W$_8$La$_3$BaSi$_8$C$_4$ (space group P4/mmm) / DFT (r2SCAN) / surface energy γ of the lowest-energy face in its most stable termination 0.39 J m-2 / work function Φ for the most stable facet and termination 2.29 eV
Al$_2$CuCsSe$_4$ (space group Ima2) / DFT (r2SCAN) / calculated direct band gap 2.79 eV
La5Cu3GaSi4BrF (space group R3m) / r2SCAN+rVV10 / ΔH$_f$ -1.2 eV/atom
Al$_5$Ir$_4$Ba (space group P4/nmm) / r2SCAN+rVV10 / atomic volume 19 A^3/atom
Ag$_3$Pt (space group I4/mmm), (112)-oriented surface / DFT (r2SCAN) / surface energy γ 1.1 J m-2
CdHAsTeO$_6$ (space group P2$_1$), (100)-oriented surface / r2SCAN+rVV10 / surface energy γ 0.5 J m-2
Sr5Mg24Ge18 (space group Cmmm) / DFT (LDA) / ΔH$_f$ -0.4 eV/atom
Th3Pd20Ge6 (space group Fm-3m) / DFT (r2SCAN) / net magnetization 0.0 Bohr magnetons per atom